Ca3S2Te (P-3m1), -1.5% biaxial strain in the (0001) plane
functional: r2SCAN
lowest Γ-point phonon frequency excluding acoustic modes (imaginary reported as negative): 97.95 cm-1
directionally averaged lattice thermal conductivity κL at room temperature: 7.130 W m⁻¹ K⁻¹
κph(300 K) perpendicular to the c axis: 7.664 W m⁻¹ K⁻¹
c-axis phonon thermal conductivity κph at room temperature: 6.061 W m⁻¹ K⁻¹
direction-averaged lattice contribution to the thermal conductivity at room temperature with every element isotopically pure: 7.391 W m⁻¹ K⁻¹

ZrInSeS (R3m, #160)
functional: PBEsol
lowest Γ-point phonon frequency excluding acoustic modes (imaginary reported as negative): 23.02 cm-1

Sr2CdPbTe4 (P2/m, #10)
functional: PBEsol
lowest Γ-point phonon frequency excluding acoustic modes (imaginary reported as negative): 29.99 cm-1

CsTaTeO6 (P312, #149)
functional: MACE-MPA-0 (machine-learned potential)
lowest Γ-point phonon frequency excluding acoustic modes (imaginary reported as negative): 41.05 cm-1

TaGe2 (P6222), at 10 GPa
functional: r2SCAN
lowest Γ-point phonon frequency excluding acoustic modes (imaginary reported as negative): 77.80 cm-1

Ca6Se3O2 (C2/m, #12), biaxial ε∥ = +0.5%, (001) plane
functional: r2SCAN
lowest Γ-point phonon frequency excluding acoustic modes (imaginary reported as negative): 61.31 cm-1

L12 TiCo3 (Pm-3m), -1.2% biaxial strain in the (111) plane
functional: MEAM (force field)
lowest Γ-point phonon frequency excluding acoustic modes (imaginary reported as negative): 175.1 cm-1

Y4InZn (P4/mmm, #123)
functional: HSE06
lowest Γ-point phonon frequency excluding acoustic modes (imaginary reported as negative): 63.83 cm-1

sulfur trioxide (P21/c, #14)
functional: PET-OMat-S+D3(BJ) (machine-learned potential)
lowest Γ-point phonon frequency excluding acoustic modes (imaginary reported as negative): 52.27 cm-1

zinc gallium selenide (P-42m, #111)
functional: PBEsol
lowest Γ-point phonon frequency excluding acoustic modes (imaginary reported as negative): 72.12 cm-1

chalcopyrite silver gallium telluride
functional: PET-MAD-S 1.6 (machine-learned potential)
lowest Γ-point phonon frequency excluding acoustic modes (imaginary reported as negative): 33.87 cm-1

PbVO2H (P4/mmm), on the lattice of BaVO2H
functional: PBEsol
lowest Γ-point phonon frequency excluding acoustic modes (imaginary reported as negative): -62.00 cm-1